{"compound": "Li4Ga4SiGe3", "space_group": "P-43m", "method": "PET-OMat-S (machine-learned potential)", "heat of formation [eV atom⁻¹]": -0.21}
{"compound": "TiPBr", "space_group": "Pmmn", "method": "PET-OMAD-S (machine-learned potential)", "remark": "doubtful: it includes the strain energy of another functional's geometry", "heat of formation [eV atom⁻¹]": -1.01}